Calculated properties

hexagonal Hf(10-10) on hexagonal BN(0001); r2SCAN+rVV10 (remark: this method failed a lab check: work of separation); work of interfacial separation: 0.647 J/m^2
orthorhombic AlGaN2(100) [wurtzite (11-20)] on hexagonal CaP(10-10); r2SCAN+rVV10; work of interfacial separation: 1.59 J/m^2; shortest film–substrate distance: 2.33 Å; interface dipole: 1.50 eV
Tl(0001)–Sr-terminated orthorhombic perovskite-type SrHfO3(010) interface; r2SCAN+rVV10 (remark: this method failed a lab check: a work of adhesion's change between two substrates); work of separation (WoS): 0.580 J/m^2; work of adhesion (capped at twice the metal surface energy): 0.583 J/m^2; θc: 76.0 degrees
tetragonal MnO2(110) on cubic GaSb(110); r2SCAN+rVV10; work of interfacial separation: 1.63 J/m^2; shortest film–substrate distance: 1.87 Å; interface dipole: 2.46 eV
cubic LaMg(100) on cubic TaN(100); r2SCAN+rVV10; work of interfacial separation: 1.94 J/m^2; shortest film–substrate distance: 2.51 Å; contact potential difference Φ(film) − Φ(substrate): -0.552 eV
trigonal Si3N4(10-10) on tetragonal SnO(001); r2SCAN+rVV10; work of interfacial separation: 0.973 J/m^2; shortest film–substrate distance: 2.07 Å; interface dipole: 0.534 eV
TiN(001)–WC-terminated ζ-Fe2N-type W2C(110) interface; r2SCAN+rVV10; work of separation (WoS): 2.64 J/m^2; work of adhesion (capped at twice the metal surface energy): 2.64 J/m^2; θc: 61.3 degrees; interfacial spacing d: 1.99 Å
trigonal ZrSe2(0001) on rhombohedral MgPSe3(0001); r2SCAN+rVV10; work of interfacial separation: 0.305 J/m^2; shortest film–substrate distance: 3.81 Å; interface dipole: 0.138 eV
Pnma LaLuO3(100) on P42/mnm SnO2(100); r2SCAN+rVV10; work of interfacial separation: 2.14 J/m^2; shortest film–substrate distance: 2.02 Å; interface dipole: -1.77 eV
Pt(111)–rock salt-type LiCl(110) interface; r2SCAN+rVV10 (remark: this method failed a lab check: a work of adhesion's change between two substrates); work of separation (WoS): 0.660 J/m^2; work of adhesion (capped at twice the metal surface energy): 0.663 J/m^2; θc: 133 degrees
trigonal La2O2S(0001) on cubic Rb2SnCl6(111); r2SCAN+rVV10; work of interfacial separation: 0.434 J/m^2; shortest film–substrate distance: 2.78 Å; interface dipole: 0.545 eV
orthorhombic BaAg2(011) on hexagonal LaCu2(10-10); r2SCAN+rVV10; work of interfacial separation: 1.80 J/m^2; shortest film–substrate distance: 2.52 Å; contact potential difference Φ(film) − Φ(substrate): -1.82 eV